{"formula": "BaCaZr₂O₆", "sg": "Cmmm", "xc": "revPBE", "remark": "doubtful: it includes the strain energy of another functional's geometry", "energy per atom referenced to the Imm2 structure [meV per atom]": 28.90}
{"formula": "SnSi2", "sg": "P6/mmm", "xc": "SCAN", "remark": "doubtful: it includes the strain energy of another functional's geometry", "energy per atom referenced to the Imm2 structure [meV per atom]": 449.9}
{"formula": "SnC", "sg": "P-6m2", "xc": "PET-MAD-S 1.6 (machine-learned potential)", "remark": "doubtful: it includes the strain energy of another functional's geometry", "energy per atom referenced to the Imm2 structure [meV per atom]": 598.4}
{"formula": "Mg₂CdWTe₆", "sg": "Pmmn", "xc": "GGA-PBE", "remark": "doubtful: it includes the strain energy of another functional's geometry", "energy per atom referenced to the Imm2 structure [meV per atom]": -8.30}
{"formula": "MgSiO₃ (magnesium metasilicate)", "sg": "Imm2", "case": "input geometry with Cm symmetry", "xc": "MS2", "energy per atom referenced to the Imm2 structure [meV per atom]": 0.00}
{"formula": "wurtzite silicon carbide", "xc": "GGA-PBEsol", "energy per atom referenced to the Imm2 structure [meV per atom]": -602.3}